Calculated properties

We ran PBE on ScGa2AlO6 [P-6m2] and found that its calculated E_gap is 2.43 eV.
We ran r2SCAN on trigonal NbZr2O6 [P-3m1, no. 164] (+1.2% (0001) biaxial strain) and found that its energy relative to the unstrained structure is 2.695 meV/atom and its average in-plane stress (σxx + σyy)/2 (tensile > 0) is 3.325 GPa.
When trigonal MgHg2BeS4 [P3m1, no. 156] is calculated with PBEsol, the mass per unit volume is 5.356 g/cm^3, the nearest-neighbor distance averaged over all atoms is 2.344 angstrom, the a-axis length is 3.917 angstrom, the c is 26.26 angstrom and the mean bond length between the Be site and its 4 nearest neighbours is 2.268 angstrom.
We ran r2SCAN on cubic KLaZr2O6 [Fm-3m, no. 225] and found that its effective mass of electrons is 2.91 m_0.
When hexagonal Pd2Ge [P6_3/mmc, no. 194] (external pressure of 2.5 GPa) is calculated with PET-OMat-S (machine-learned potential), the mean atomic volume is 15.1 A^3/atom.
When ZrHfO4 [P4/mmm] is calculated with PBE, the mean atomic volume is 11.0 A^3/atom.
We ran LDA (VWN) on tetragonal Ru2Co2Cu3Al7 [P4mm, no. 99] (external pressure of 12 GPa) (remark: doubtful) and found that its highest spin magnetic moment among all atomic sites is 0.000 μB.
When monoclinic MnSiN2 [Cm, no. 8] (under uniaxial strain of -1.5% in the [001] direction) is calculated with PBE, the highest spin magnetic moment among all atomic sites is 2.385 μB.
When monoclinic Ru2PtCoSi4 [Pm, no. 6] is calculated with MACE-MPA-0 (machine-learned potential), the mean atomic volume is 13.7 A^3/atom.
When ScIn3O6 [R3] (+3% biaxial strain in the (0001) plane, other dimensions held) is calculated with WC, the energy relative to the unstrained structure is 28.76 meV/atom and the average in-plane stress (σxx + σyy)/2 (tensile > 0) is 11.24 GPa.
We ran r2SCAN on rhombohedral ordered Sc0.5In0.5N [R-3m, no. 166] (remark: doubtful: it includes the strain energy of another functional's geometry) and found that its ΔEf is -1.05 eV atom⁻¹.
When wurtzite Si0.5Ge0.5 is calculated with PBE, the mass per unit volume is 3.822 g/cm^3, the nearest-neighbor distance averaged over all atoms is 2.418 angstrom, the a-axis length is 3.941 angstrom, the c is 6.505 angstrom and the shortest interatomic distance involving Si is 2.418 angstrom.